Calculated properties

When BaPb4SrTe6 (space group C2/m, monoclinic) (-3.6% uniaxial strain along [010]) is calculated with PBEsol, the lowest q = 0 optical phonon frequency ν_opt (minus sign if imaginary) is 31.47 cm-1. When CoIrMgZr (space group F-43m, cubic) (+3% biaxial strain in the (110) plane) is calculated with HSE06, the lowest q = 0 optical phonon frequency ν_opt (minus sign if imaginary) is 164.1 cm-1. We ran PET-OMAD-S+D3(BJ) (machine-learned potential) on CaGa2Se4 (space group P-42m) and found that its lowest q = 0 optical phonon frequency ν_opt (minus sign if imaginary) is 37.70 cm-1. When TaNbAsP (space group Pc) is calculated with PBEsol, the lowest q = 0 optical phonon frequency ν_opt (minus sign if imaginary) is 116.3 cm-1. We ran HSE06 on Pt2AgAu5 (space group I4/mmm) (-3% uniaxial strain along [110]) and found that its lowest q = 0 optical phonon frequency ν_opt (minus sign if imaginary) is 50.64 cm-1. When CuRh2Si (space group Fm-3m, cubic) is calculated with PBEsol, the lowest q = 0 optical phonon frequency ν_opt (minus sign if imaginary) is 195.3 cm-1. When CoTiW2 (space group Imm2, orthorhombic) is calculated with MACE-MPA-0 (machine-learned potential), the lowest q = 0 optical phonon frequency ν_opt (minus sign if imaginary) is 104.2 cm-1. When In3Na3S5Se (space group P31m, trigonal) (at 1 GPa) is calculated with r2SCAN, the lowest q = 0 optical phonon frequency ν_opt (minus sign if imaginary) is 85.16 cm-1. When PtTa (space group Cmcm, orthorhombic) (+3% biaxial strain in the (010) plane) is calculated with PET-OMAD-S (machine-learned potential), the lowest q = 0 optical phonon frequency ν_opt (minus sign if imaginary) is 72.35 cm-1. When Pb5SSe3Te (space group I4mm, tetragonal) (-1.5% uniaxial strain along [001]) is calculated with PET-OMat-S (machine-learned potential), the lowest q = 0 optical phonon frequency ν_opt (minus sign if imaginary) is -54.38 cm-1. When Ag2GeMgS4 (space group P-42m, tetragonal) is calculated with PBEsol, the lowest q = 0 optical phonon frequency ν_opt (minus sign if imaginary) is 26.11 cm-1, the lattice thermal conductivity (κxx + κyy + κzz)/3 at 300 K is 1.375 W/m-K, the phonon thermal conductivity κph in the plane normal to c at 300 K is 1.542 W/m-K and the isotropic average of the lattice thermal conductivity tensor at 300 K in the absence of isotopic disorder is 1.383 W/m-K. We ran PBEsol on CoGe4Hf2TiV4 (space group Amm2, orthorhombic) (at 15 GPa) and found that its lowest q = 0 optical phonon frequency ν_opt (minus sign if imaginary) is -63.43 cm-1. When CdPb4STe4 (space group R3m, rhombohedral) is calculated with r2SCAN, the lowest q = 0 optical phonon frequency ν_opt (minus sign if imaginary) is 23.87 cm-1. We ran HSE06 on L21 Co2NbSn and found that its lowest q = 0 optical phonon frequency ν_opt (minus sign if imaginary) is 161.7 cm-1. We ran PBEsol on GaIn2Lu2N5 (space group R-3m, rhombohedral) and found that its lowest q = 0 optical phonon frequency ν_opt (minus sign if imaginary) is 53.49 cm-1. We ran rVV10 on Sn2Mo2SSe7 (space group P3m1) (on the lattice of Ti2Mo2SSe7) and found that its lowest q = 0 optical phonon frequency ν_opt (minus sign if imaginary) is 13.99 cm-1.